Simulation summary

Within r2SCAN, CsKScBiS4 (space group P2/m) is found to have a mean distance d_avg of the 3 nearest atoms from the S site of 2.742 angstrom. NiWS4 (space group P2/c) was studied in r2SCAN, where its mean distance d_avg of the 3 nearest atoms from the S site equals 2.335 angstrom.